Simulation summary

formula & space group & functional & B$_0$ [GPa] \\
\hline
tetragonal CrCu$_2$Pt$_9$ & No. 123 & MACE-MPA-0 (machine-learned potential) & 224 \\